Simulation summary

1. bare Ru(0001) versus amorphous Si2N2O with 1.7 NH2, 3.4 OH and 3.4 NH per nm², initial uptake of tricarbonyl(trimethylenemethane)ruthenium after the inhibitor (dimethylamino)trimethylsilane (100 Pa; a full layer wherever it stays), precursor pressure at the surface 10 Pa: transition-state theory on rev-vdW-DF2//r2SCAN+rVV10 (no better than guessing on published processes) (remark: this method missed its lab check on sticking probabilities; first steps on ideal surfaces, not a film's selectivity; one patch of a glass that a learned potential made; the slab has a lower form; this approach missed its lab check on selectivity; uptake on Ru(0001) is rough; uptake on Si2N2O is rough) log10 of the uptake rate on Ru(0001) over that on Si2N2O (150 °C) 15.3, log10 of the uptake rate on Ru(0001) over that on Si2N2O (250 °C) 12.1, log10 of the uptake rate on Ru(0001) over that on Si2N2O (350 °C) 9.9